PET-MAD-S 1.6 (machine-learned potential) gives the Al2As4Ga3P(010) surface (Cm) (film 4.0 angstroms in thickness) a surface energy of 0.63 J/m².

DFT (r2SCAN) predicts that the point defect Vac_La^× (next to 2 P, 1 Rh and 3 S) in La6P2RhS3 (C2/m) (36-atom host supercell) has a mean outward shift of the defect site's first shell of neighbours of 0.092 Å and a largest shift of a host atom of 0.138 Å.

DFT (PBEsol) gives the point defect C_i^× in O5Sr2Ti2 (P4/mmm) (36-atom supercell, elemental reference states) a formation energy of 1.57 eV.

hybrid DFT (HSE06) predicts that HfZrCSb (P-3m1) has a density of states within about 0.2 eV of the Fermi level of 0.408 states/eV per atom.

WC predicts that the Ba3In4Sr2(10-11) surface (P-3m1) (film 13.8 angstroms in thickness) has a density of states within about 0.2 eV of the Fermi level of 0.670 states/eV per atom.

DFT (r2SCAN) predicts that the point defect In_Zr in m-O2Zr (1 in every 16 substituted) has a net spin moment of the cell of 1 μB and a largest spin moment on one atom of 0.118 μB.

DFT (PBEsol) predicts that the FeGe2NaO6(110) surface (C2/c) (film 13.1 angstroms in thickness) (remark: not the ground state) has a largest spin moment on one atom of 3.845 μB.

DFT (PBEsol) predicts that the point defect Pb_Ta in C15 TaV2 (Fd-3m) (1 in every 8 substituted) has a density of states within about 0.4 eV of the Fermi level of 1.071 states/eV per atom.